Relaxed structures from a DFT study of interstitial O near the interface of amorphous HfO2 on amorphous Al2O3

They can include metastable forms and reference structures, such as a clean host or a free molecule. Learned potentials proposed many of the starting structures, and made any amorphous part.

A periodic cell (Al52Hf40O159, charge +2), relaxed in r2SCAN:
251
Lattice="11 0 0 0 11 0 0 0 23.3476" pbc="T T T"
Al 7.808 5.732 -0.002
Al 3.328 7.137 0.048
O 0.778 4.51 0.165
Hf 0.085 6.545 0.256
Hf 4.71 2.267 0.444
Hf 1.218 9.49 0.351
O 9.679 3.079 0.522
O 3.78 5.427 0.533
O 2.444 0.153 0.552
O 7.176 7.274 0.6
Hf 8.183 1.835 0.805
Hf 4.547 9.971 1.003
O 10.11 8.246 1.147
Hf 8.117 8.947 1.077
O 1.777 7.588 1.176
O 4.452 7.799 1.356
O 8.62 10.985 1.474
O 7.486 4.976 1.597
O 0.998 1.922 1.696
O 6.352 9.804 1.805
Hf 5.369 5.79 1.862
O 4.429 1.128 2.023
O 5.075 3.734 1.963
O 10.208 5.646 2.028
Hf 0.087 3.758 2.154
O 0.923 9.844 2.367
O 7.087 1.76 2.638
O 3.476 9.917 2.692
Hf 2.357 0.696 2.763
O 1.667 4.392 3.038
Hf 2.919 7.982 3.085
Hf 10.686 8.316 3.151
O 8.473 9.025 3.165
Hf 8.452 5.259 3.328
O 3.928 6.261 3.348
Hf 7.406 10.879 3.357
O 9.553 3.477 3.536
O 6.61 6.453 3.503
Hf 5.289 2.608 3.666
O 1.2 7.154 3.695
O 3.478 1.81 4.141
O 9.424 6.957 4.191
O 7.093 3.979 4.352
O 8.961 0.557 4.506
O 1.256 0.844 4.451
O 4.505 4.203 4.613
Hf 2.595 5.15 4.595
Hf 7.462 7.935 4.726
O 6.358 9.75 4.719
Hf 8.383 2.514 5.049
O 3.2 8.478 4.997
O 10.781 9.152 4.973
O 6.44 1.574 5.185
Hf 10.752 0.099 5.478
O 1.881 3.509 5.566
Hf 5.715 5.547 5.612
O 7.745 6.064 5.778
O 5.748 7.576 5.854
O 1.302 6.054 6.03
Hf 4.639 9.279 6.014
O 4.163 0.258 6.097
Hf 2.614 1.628 6.081
O 10.027 5.086 6.125
Hf 10.488 7.19 6.095
O 10.288 2.094 6.194
O 8.58 8.613 6.22
O 3.807 5.818 6.475
O 1.414 0.031 6.845
O 8.091 3.17 6.916
O 4.301 2.813 6.986
Hf 0.605 4.123 6.998
Hf 5.645 1.245 7.187
O 0.883 8.219 7.306
O 9.899 10.629 7.411
O 6.255 5.022 7.521
Hf 8.397 5.106 7.498
O 7.714 0.82 7.551
Hf 2.531 6.953 7.592
Hf 7.921 9.832 7.592
O 5.871 10.111 7.687
O 1.593 2.429 7.84
O 3.683 8.686 7.832
O 9.564 6.923 7.871
Hf 9.417 1.803 8.078
O 10.048 3.821 8.424
O 1.486 5.337 8.379
Hf 0.651 9.947 8.353
Hf 4.81 4.062 8.563
O 3.874 0.799 8.697
O 5.963 2.415 8.902
O 4.019 5.981 9.272
O 10.996 0.823 9.373
O 8.409 9.256 9.386
Hf 4.288 9.911 9.397
Hf 2.196 1.657 9.628
O 8.348 5.489 9.561
O 3.157 3.538 9.696
O 2.125 10.342 9.761
Hf 9.391 7.322 9.871
O 2.006 7.358 9.878
O 10.986 8.668 9.93
O 8.872 2.189 10.008
O 5.833 8.453 9.995
Hf 2.116 5.254 10.278
O 5.819 10.954 10.444
O 0.759 3.783 10.547
Hf 9.573 4.064 10.523
Hf 5.535 1.924 10.842
O 5.579 4.046 10.777
Hf 4.659 7.078 10.856
O 10.528 6.05 10.999
Hf 7.244 9.631 11.073
O 3.637 8.832 11.152
Hf 10.149 0.888 11.283
O 3.674 1.505 11.27
Hf 1.519 8.921 11.364
O 8.389 7.896 11.518
O 1.253 1.465 11.603
O 8.198 0.312 11.742
O 3.192 6.021 11.941
O 6.193 6.483 12.038
O 10.932 10.121 12.047
O 8.258 4.439 12.056
Al 6.525 4.723 12.06
O 10.164 2.721 12.157
Al 0.871 3.196 12.225
Al 2.682 1.227 12.747
O 6.39 2.095 12.68
Al 10.73 6.3 12.759
O 1.099 7.473 12.831
Al 7.502 7.346 12.991
O 6.804 9.099 13
O 0.656 4.816 13.08
O 2.109 10.392 13.136
Al 8.042 1.323 13.314
O 2.277 2.985 13.34
O 9.071 6.359 13.579
Al 2.72 6.635 13.575
O 4.148 0.674 13.715
O 9.729 0.675 13.664
Al 0.28 10.638 13.796
O 6.588 4.601 13.852
Al 8.373 4.54 13.969
O 3.519 8.207 13.98
Al 5.554 1.576 14.196
O 8.584 2.796 14.27
Al 3.52 10.015 14.261
O 4.371 5.893 14.444
O 6.945 0.487 14.518
O 0.87 1.232 14.602
Al 1.514 4.116 14.635
O 6.745 7.301 14.745
Al 6.811 9.721 14.67
Al 10.181 2.106 14.812
Al 4.9 7.556 14.968
Al 5.381 4.637 15.104
O 1.983 5.856 15.058
O 10.841 9.638 15.193
O 10.813 3.806 15.285
O 5.141 9.502 15.293
O 5.16 2.854 15.367
O 8.24 9.161 15.572
O 8.448 5.201 15.781
O 2.958 10.765 15.796
Al 2.056 1.323 15.91
Al 8.239 7.276 15.864
O 2.277 3.151 16.039
O 10.035 7.044 16.241
O 9.645 1.206 16.254
Al 9.326 10.408 16.308
Al 10.282 5.161 16.422
Al 0.07 8.466 16.5
O 4.26 7.365 16.65
Al 2.512 6.421 16.715
O 5.848 4.929 16.849
Al 4.317 10.297 16.991
Al 5.462 2.441 17.139
O 5.15 0.782 17.239
O 1.632 7.923 17.161
O 7.24 2.848 17.284
Al 7.619 4.652 17.281
O 0.877 5.339 17.31
O 1.028 1.039 17.373
Al 8.496 1.643 17.5
O 7.379 7.165 17.459
O 7.981 10.967 17.542
Al 2.058 3.93 17.633
O 10.334 9.7 17.618
O 2.304 1.381 17.845
Al 5.627 7.612 17.787
O 9.632 4.408 17.939
O 3.254 5.261 17.874
O 5.558 9.343 17.99
O 2.998 10.067 18.285
O 4.483 3.17 18.45
Al 4.954 4.953 18.47
Al 2.127 8.63 18.715
Al 6.94 10.191 18.7
O 1.075 3.53 19.024
O 7.611 5.095 19.018
O 9.114 2.038 19.078
Al 0.026 5.104 19.117
O 5.347 6.587 19.16
Al 8.041 6.933 19.24
Al 10.729 10.4 19.22
Al 2.717 0.372 19.505
O 9.79 6.773 19.465
O 7.734 8.819 19.495
Al 8.788 3.8 19.568
O 0.661 8.958 19.637
O 0.93 0.537 19.824
O 1.143 6.242 19.953
O 3.08 7.909 19.972
O 6.725 0.386 20.066
O 2.813 1.968 20.278
Al 1.068 2.28 20.268
Al 4.037 3.194 20.316
O 5.389 4.457 20.299
O 9.46 10.79 20.36
Al 8.269 1.266 20.506
Al 0.025 7.542 20.461
O 10.189 4.242 20.579
O 3.827 10.585 20.661
O 7.807 3.009 20.826
Al 2.716 6.283 20.785
Al 5.767 6.091 21
O 7.329 6.947 20.975
O 3.007 4.502 21.097
Al 7.326 8.686 21.216
Al 4.05 8.82 21.2
Al 5.357 0.284 21.291
O 5.098 2.221 21.41
O 5.741 9.338 21.544
Al 6.392 3.488 21.658
O 4.365 6.958 21.732
O 0.505 2.441 21.94
Al 9.585 10.65 22.115
O 0.102 8.072 22.158
O 8.499 1.019 22.294
Al 10.382 3.881 22.374
O 6.43 5.102 22.427
O 1.973 6.331 22.426
O 8.461 9.308 22.423
O 9.474 5.55 22.745
O 3.16 8.945 22.815
Al 2.533 4.54 22.891
O 0.112 10.96 22.896
O 5.23 0.374 23.063
O 2.844 2.78 23.238
Al 1.36 1.542 23.307
O 6.635 2.729 23.311

A periodic cell (Al52Hf40O159, charge +2), relaxed in r2SCAN:
251
Lattice="11 0 0 0 11 0 0 0 23.3476" pbc="T T T"
Al 3.281 7.17 0.058
O 0.722 4.502 0.193
Hf 0.025 6.53 0.293
Hf 1.155 9.484 0.346
Hf 4.665 2.236 0.421
O 2.39 0.148 0.583
O 9.626 3.077 0.562
O 3.727 5.461 0.576
O 7.064 7.242 0.644
Hf 8.138 1.82 0.81
Hf 4.458 9.994 1.03
Hf 8.023 8.926 1.088
O 1.713 7.615 1.226
O 9.993 8.2 1.178
O 4.378 7.842 1.376
O 8.561 10.965 1.496
O 7.451 4.972 1.603
O 0.94 1.911 1.703
Hf 5.349 5.795 1.832
O 6.282 9.83 1.796
O 5.04 3.721 1.947
O 4.405 1.088 2.01
O 10.143 5.61 2.047
Hf 0.02 3.731 2.154
O 0.821 9.894 2.357
O 7.053 1.762 2.645
Hf 2.304 0.698 2.764
O 3.401 9.905 2.78
O 1.638 4.389 2.99
Hf 2.858 7.967 3.139
Hf 10.612 8.385 3.144
O 8.403 9.028 3.183
Hf 8.424 5.265 3.339
O 3.884 6.259 3.341
Hf 7.345 10.874 3.36
O 6.566 6.439 3.52
Hf 5.273 2.604 3.638
O 9.511 3.471 3.563
O 1.103 7.214 3.724
O 3.445 1.827 4.114
O 9.396 6.981 4.194
O 7.041 3.953 4.355
O 8.934 0.537 4.491
O 1.235 0.826 4.464
Hf 2.594 5.059 4.525
O 4.495 4.204 4.582
Hf 7.441 7.925 4.743
O 6.272 9.699 4.67
Hf 8.354 2.49 5.039
O 10.726 9.159 5.008
O 3.175 8.29 5.144
O 6.43 1.528 5.175
Hf 10.708 0.106 5.471
O 1.829 3.479 5.537
Hf 5.76 5.514 5.572
O 7.775 6.004 5.716
O 5.727 7.523 5.885
O 1.393 6.044 5.981
Hf 4.647 9.271 6
O 4.152 0.234 6.078
Hf 2.612 1.622 6.056
O 10.095 5.1 6.132
Hf 10.557 7.183 6.053
O 10.273 2.065 6.179
O 8.503 8.645 6.248
O 3.877 5.568 6.658
O 1.449 0.005 6.832
O 4.274 2.781 6.883
O 8.112 3.166 6.902
Hf 0.654 4.15 7.026
Hf 5.634 1.238 7.189
O 0.903 8.219 7.302
O 9.933 10.629 7.42
O 6.314 5.044 7.519
Hf 8.434 5.102 7.467
Hf 2.615 6.978 7.461
O 7.717 0.812 7.59
Hf 7.96 9.824 7.673
O 5.891 10.088 7.662
O 1.617 2.444 7.836
O 9.577 6.942 7.837
O 3.687 8.712 7.852
Hf 9.435 1.794 8.068
Hf 4.679 4.173 8.334
Hf 0.751 9.987 8.316
O 10.076 3.811 8.416
O 1.442 5.484 8.383
O 3.908 0.807 8.682
O 5.898 2.541 8.805
O 3.846 6.166 9.26
O 0.036 0.8 9.373
O 8.642 9.264 9.441
Hf 4.359 9.936 9.4
Hf 2.229 1.71 9.633
O 3.179 3.646 9.642
O 8.385 5.483 9.552
O 2.163 10.364 9.794
Hf 9.411 7.206 9.862
O 1.632 7.62 9.922
O 8.882 2.164 9.998
O 0.331 8.335 9.956
O 5.935 8.46 9.969
Hf 2.066 5.281 10.272
O 5.932 0.003 10.395
O 0.851 3.688 10.501
Hf 9.601 4.006 10.526
Hf 5.596 2.034 10.755
O 5.57 4.119 10.812
Hf 4.755 7.074 10.853
O 10.631 5.969 10.961
O 3.727 8.824 11.118
Hf 7.34 9.647 11.067
O 3.735 1.608 11.216
Hf 10.234 0.868 11.297
O 8.486 7.872 11.5
O 1.324 1.435 11.621
Hf 1.661 9.027 11.589
O 8.315 0.288 11.772
O 3.165 6.131 11.863
O 8.296 4.416 12.032
O 6.281 6.49 12.035
O 10.22 2.732 12.107
Al 6.567 4.717 12.084
O 0.008 10.116 12.076
Al 0.934 3.178 12.225
O 6.501 2.132 12.605
Al 2.812 1.269 12.725
Al 10.804 6.271 12.749
O 1.122 7.496 12.86
O 0.771 4.806 13.031
Al 7.598 7.329 12.983
O 6.923 9.097 12.966
O 2.176 10.451 13.195
Al 8.158 1.377 13.293
O 2.303 2.927 13.364
O 9.15 6.306 13.526
O 4.3 0.649 13.581
O 9.886 0.768 13.65
Al 2.792 6.622 13.596
O 6.643 4.608 13.864
O 3.581 8.232 13.934
Al 0.359 10.713 13.907
Al 8.424 4.548 13.99
Al 5.66 1.597 14.124
O 8.674 2.815 14.277
O 4.42 5.887 14.33
Al 3.644 10.05 14.256
O 7.055 0.513 14.457
Al 6.917 9.752 14.618
Al 1.585 4.099 14.678
O 6.827 7.304 14.71
O 0.925 1.205 14.903
Al 10.263 2.133 14.912
Al 4.964 7.537 14.939
Al 5.399 4.642 15.091
O 2.016 5.846 15.051
O 5.247 9.525 15.194
O 10.862 9.65 15.211
O 5.219 2.847 15.309
O 10.868 3.84 15.279
O 8.263 9.197 15.612
O 8.46 5.202 15.772
O 3.17 10.858 15.768
Al 8.247 7.314 15.897
O 2.43 3.211 16.002
Al 2.246 1.35 16.088
O 10.012 7.085 16.178
O 9.675 1.228 16.309
Al 10.257 5.187 16.413
Al 9.361 10.427 16.374
Al 0.083 8.46 16.502
O 4.431 7.299 16.588
Al 2.275 6.25 16.803
Al 4.606 10.329 16.823
O 5.838 4.869 16.859
Al 5.531 2.49 17.105
O 5.398 0.806 17.181
O 1.616 7.879 17.167
O 7.285 2.891 17.296
Al 7.646 4.705 17.319
O 0.734 5.491 17.323
Al 8.519 1.679 17.541
O 7.422 7.068 17.481
O 10.355 9.671 17.642
O 8.089 10.986 17.627
O 2.54 1.602 17.795
Al 2.551 3.433 17.796
Al 5.68 7.611 17.76
O 5.79 9.34 17.824
O 9.582 4.409 17.935
O 3.208 5.217 17.912
O 3.474 9.587 18.027
O 2.15 10.256 18.183
O 4.427 3.192 18.423
Al 4.918 5.007 18.469
Al 2.015 8.585 18.747
Al 7.005 10.21 18.723
O 1.167 3.594 18.931
Al 0.126 5.08 19.006
O 9.082 2.067 19.135
O 7.576 5.08 19.089
O 5.35 6.631 19.171
Al 2.528 0.625 19.334
Al 7.994 6.904 19.308
Al 10.664 10.381 19.257
O 7.71 8.792 19.53
O 0.708 0.751 19.601
Al 8.802 3.826 19.594
O 9.715 6.733 19.551
O 0.56 8.946 19.754
O 1.09 6.242 19.993
O 2.971 7.915 20.026
O 6.693 0.414 20.072
Al 0.859 2.444 20.245
O 5.308 4.472 20.3
O 2.64 2.069 20.371
Al 3.929 3.233 20.405
O 9.382 10.77 20.389
Al 8.236 1.288 20.538
O 10.306 4.105 20.55
Al 10.94 7.506 20.518
O 3.696 10.666 20.463
Al 2.644 6.306 20.838
O 7.825 3.056 20.9
Al 5.683 6.107 21.023
O 7.253 6.952 21.057
Al 3.921 8.906 21.148
Al 5.233 0.3 21.196
O 2.956 4.545 21.184
Al 7.22 8.699 21.219
O 5.038 2.236 21.399
O 5.621 9.377 21.431
Al 6.349 3.494 21.651
O 4.293 6.977 21.759
O 0.433 2.409 21.996
Al 9.51 10.619 22.131
O 0.018 8.053 22.225
O 8.457 1.01 22.321
Al 10.34 3.853 22.393
O 6.335 5.088 22.46
O 1.903 6.35 22.488
O 8.341 9.307 22.452
O 9.421 5.517 22.729
O 3.086 8.98 22.804
O 0.05 10.928 22.888
O 5.079 0.34 22.993
Al 2.481 4.56 22.953
Al 1.324 1.544 23.309
O 6.583 2.693 23.303
O 2.8 2.793 23.282
Al 7.747 5.725 23.33

A periodic cell (Al52Hf40O159), relaxed in r2SCAN:
251
Lattice="11 0 0 0 11 0 0 0 23.3476" pbc="T T T"
Al 3.296 7.194 0.013
O 0.76 4.544 0.172
Hf 0.046 6.569 0.273
Hf 1.188 9.529 0.348
Hf 4.709 2.312 0.442
O 2.419 0.193 0.542
O 9.669 3.092 0.54
O 3.756 5.491 0.524
O 7.115 7.283 0.619
Hf 8.186 1.829 0.798
Hf 4.515 10.008 0.977
Hf 8.072 8.966 1.088
O 1.745 7.628 1.165
O 10.043 8.241 1.174
O 4.419 7.858 1.316
O 8.609 10.986 1.49
O 7.472 5.002 1.596
O 1.001 1.961 1.7
Hf 5.358 5.839 1.843
O 6.316 9.853 1.797
O 4.415 1.163 2.007
O 5.065 3.776 1.95
O 10.173 5.647 2.026
Hf 0.07 3.787 2.17
O 0.874 9.888 2.356
O 7.065 1.774 2.604
O 3.433 9.948 2.658
Hf 2.356 0.74 2.769
O 1.642 4.434 3.058
Hf 2.886 8.008 3.07
Hf 10.649 8.374 3.164
O 8.431 9.045 3.178
Hf 8.428 5.274 3.343
O 3.897 6.292 3.311
Hf 7.377 10.908 3.383
O 6.586 6.47 3.498
O 9.545 3.493 3.551
Hf 5.297 2.644 3.656
O 1.161 7.21 3.698
O 3.489 1.838 4.141
O 9.417 6.974 4.185
O 7.078 3.965 4.341
O 8.969 0.565 4.488
O 1.266 0.866 4.454
O 4.509 4.238 4.605
Hf 2.611 5.164 4.613
Hf 7.454 7.936 4.736
O 6.343 9.748 4.725
O 3.207 8.52 4.96
O 10.763 9.172 4.998
O 6.454 1.544 5.131
Hf 8.389 2.513 5.054
Hf 10.768 0.12 5.495
O 1.906 3.516 5.57
Hf 5.716 5.553 5.641
O 7.749 6.039 5.742
O 5.756 7.581 5.878
O 1.326 6.056 6.045
Hf 4.632 9.276 6.024
O 4.172 0.257 6.075
Hf 2.631 1.632 6.105
O 10.053 5.085 6.125
Hf 10.527 7.181 6.085
O 10.287 2.093 6.186
O 8.571 8.604 6.226
O 3.812 5.857 6.473
O 1.417 0.021 6.837
O 8.093 3.174 6.909
O 4.341 2.811 6.985
Hf 0.631 4.125 7.011
Hf 5.649 1.232 7.175
O 0.913 8.205 7.319
O 9.9 10.624 7.417
O 7.726 0.818 7.483
O 6.277 5.013 7.523
Hf 8.422 5.109 7.486
Hf 7.92 9.829 7.585
Hf 2.55 6.947 7.662
O 5.877 10.113 7.685
O 1.599 2.43 7.833
O 3.691 8.693 7.842
O 9.59 6.922 7.856
Hf 9.417 1.792 8.085
O 10.065 3.8 8.417
O 1.483 5.333 8.405
Hf 0.65 9.933 8.365
Hf 4.871 4.032 8.61
O 3.858 0.786 8.658
O 5.995 2.352 8.908
O 4.106 5.903 9.286
O 10.994 0.817 9.371
O 8.395 9.231 9.37
Hf 4.276 9.925 9.418
O 8.379 5.473 9.54
Hf 2.206 1.66 9.614
O 3.178 3.519 9.673
O 2.123 10.334 9.753
O 2.216 7.306 9.932
Hf 9.438 7.316 9.866
O 10.989 8.681 9.921
O 8.838 2.171 9.983
O 5.79 8.445 10.004
Hf 2.168 5.226 10.295
O 5.855 10.939 10.414
Hf 9.582 4.03 10.512
O 0.786 3.757 10.555
O 5.617 3.986 10.765
Hf 5.6 1.891 10.858
Hf 4.539 7.123 10.859
O 10.552 6.032 10.999
Hf 7.244 9.59 11.056
O 3.713 1.51 11.236
O 3.64 8.945 11.235
Hf 10.201 0.806 11.293
Hf 1.523 8.866 11.35
O 8.381 7.854 11.491
O 1.284 1.422 11.591
O 8.253 0.25 11.764
O 8.253 4.416 12.035
Al 6.52 4.732 12.039
O 3.214 5.933 12.001
O 6.145 6.476 12.008
O 10.153 2.666 12.098
O 10.985 10.087 12.118
Al 0.862 3.147 12.228
Al 2.749 1.192 12.725
O 6.484 2.082 12.672
Al 10.757 6.246 12.767
O 1.13 7.423 12.835
Al 7.489 7.301 12.964
O 6.819 9.066 12.98
O 0.63 4.737 13.101
O 2.128 10.45 13.232
Al 8.137 1.329 13.308
O 2.231 2.872 13.371
O 9.079 6.308 13.55
O 4.286 0.607 13.593
Al 2.757 6.584 13.628
O 9.833 0.714 13.682
O 6.587 4.573 13.834
Al 0.336 10.643 13.893
Al 8.377 4.521 13.96
O 3.562 8.185 13.996
Al 5.634 1.542 14.164
Al 3.593 10.008 14.232
O 8.637 2.788 14.297
O 7.031 0.471 14.501
O 4.378 5.85 14.463
Al 6.855 9.711 14.626
Al 1.522 4.031 14.688
O 6.762 7.259 14.719
O 0.861 1.153 14.935
Al 10.219 2.076 14.933
Al 4.921 7.503 15.004
Al 5.392 4.598 15.107
O 1.963 5.78 15.06
O 10.811 9.608 15.23
O 10.826 3.769 15.346
O 5.217 9.499 15.29
O 5.214 2.795 15.36
O 8.219 9.145 15.581
O 8.421 5.181 15.784
O 3.157 10.835 15.761
Al 8.214 7.275 15.876
O 2.38 3.141 16.021
Al 2.149 1.267 16.133
O 9.991 7.045 16.203
O 9.643 1.162 16.337
Al 10.242 5.154 16.422
Al 9.294 10.363 16.359
Al 0.067 8.436 16.525
O 4.349 7.341 16.662
Al 2.261 6.182 16.799
O 5.848 4.861 16.864
Al 4.473 10.331 16.877
Al 5.509 2.431 17.14
O 1.617 7.796 17.156
O 5.347 0.752 17.308
O 7.256 2.842 17.326
Al 7.639 4.639 17.315
O 0.73 5.422 17.337
O 7.35 7.18 17.471
Al 8.486 1.621 17.55
O 1.483 10.222 17.64
O 7.963 10.952 17.577
O 10.203 9.577 17.67
O 2.549 1.56 17.821
Al 2.55 3.388 17.799
Al 5.612 7.644 17.815
O 9.58 4.375 17.939
O 3.213 5.163 17.901
O 5.461 9.367 18.058
O 2.924 10.104 18.179
O 4.439 3.172 18.438
Al 4.93 4.989 18.456
Al 1.972 8.637 18.668
Al 6.854 10.258 18.71
O 1.186 3.545 18.97
Al 0.153 5.033 19.021
O 9.106 2.053 19.112
O 7.593 5.112 19.052
O 5.33 6.6 19.177
Al 10.763 10.391 19.184
Al 2.655 0.592 19.344
Al 7.98 6.964 19.263
O 9.694 6.832 19.524
O 7.603 8.848 19.503
Al 8.816 3.837 19.58
O 0.85 0.684 19.7
O 0.619 8.965 19.759
O 3.032 7.963 19.897
O 1.096 6.264 19.951
O 6.707 0.443 20.09
Al 0.981 2.374 20.273
O 5.366 4.463 20.288
O 9.458 10.781 20.338
O 2.744 2.049 20.379
Al 3.991 3.249 20.405
Al 8.28 1.28 20.522
O 10.283 4.188 20.548
Al 10.945 7.528 20.493
O 3.794 10.666 20.475
Al 2.672 6.347 20.762
O 7.852 3.053 20.873
Al 5.711 6.111 21
O 7.262 6.98 21.017
O 2.99 4.576 21.123
Al 3.966 8.903 21.117
Al 5.29 0.332 21.247
Al 7.234 8.723 21.22
O 5.087 2.264 21.418
O 5.647 9.397 21.526
Al 6.401 3.51 21.654
O 4.305 7.009 21.693
O 0.481 2.453 21.981
Al 9.562 10.616 22.082
O 0.014 8.072 22.196
O 8.503 1.009 22.297
Al 10.367 3.894 22.383
O 6.374 5.117 22.439
O 1.931 6.383 22.417
O 8.382 9.324 22.428
O 9.438 5.545 22.726
O 3.102 9.002 22.757
Al 2.509 4.603 22.901
O 0.073 10.951 22.879
O 5.153 0.411 23.022
O 2.844 2.843 23.248
Al 1.376 1.597 23.312
O 6.64 2.734 23.302
Al 7.773 5.752 23.337
